r2SCAN gives Ti on Ga's site with added H near the interface of amorphous Al2O3 on β-Ga2O3(-201) (at a depth of 2.3 Å inside the β-Ga<sub>2</sub>O<sub>3</sub>, measured from interface 1) (remark: one site in one model; its depth differs with its charge; not checked against measurements) a passivation reaction energy (negative if exothermic) exchanging atoms with H2 molecules (Fermi level at mid-gap of β-Ga2O3) of -0.55 eV.